Formula, Space group, System, Theory, Remark, Result
rhombohedral titanium(III) sulfide, R3̄, -1.5% uniaxial strain along [11-20], GGA-PBEsol, -, "near-Fermi-level density of states (DOS, window half-width ≈ 0.2 eV) 0.554 states/eV per atom; E(ε) − E(0) 1.739 meV/atom; σ_uniaxial (tensile > 0) -2.280 GPa"
RbGaHf2O6, P4/mmm, +1.5% biaxial strain in the (110) plane, GGA-PBEsol, -, calculated Eg^dir 1.851 eV
monoclinic Mg₃Al₂P₄, C2/c, at 3 GPa, GGA-PBEsol, -, average volume per atom 18.7 Å³/atom
tetragonal Si₃Ge₇, I4̄m2, +1.6% uniaxial strain along [100], MGGAC, -, calculated band-gap energy 0.85 eV
orthorhombic SrPd₃Ge, Imma, -, GGA-PBEsol, -, Debye characteristic temperature from elastic data 251.0 K
Ga2TeS, P-6m2, P3m1 order with 0% unlike pairs, B3PW91, -, calculated band-gap energy 1.69 eV
trigonal MnCo₃Al₂, P3̄m1, -, DFT-LDA, doubtful: it includes the strain energy of another functional's geometry, ΔEf -0.41 eV per atom
tetragonal sulphur dioxide, I4₁/amd, -, DFT-LDA, -, relative total energy (Aea2 phase taken as zero) 864.2 meV/atom
hexagonal hafnium nitride, P6̄2m, +3% biaxial strain in the (0001) plane, SevenNet-l3i5 (machine-learned potential), -, E(ε) − E(0) 33.41 meV/atom; mean in-plane stress (negative in compression) 13.20 GPa
trigonal PbBeZn₂S₄, P3m1, -, HLE17, -, hole effective mass (harmonic mean over directions) 0.680 m_0
tetragonal RhPdP, P4/nmm, -, DFT-LDA, -, average volume per atom 13.8 Å³/atom
monoclinic AgAuSiSSe₂, P2₁, -, GGA-PBEsol, doubtful: it relaxed to a cell whose proportions differ from the given one's by over 8%, calculated band-gap energy 1.64 eV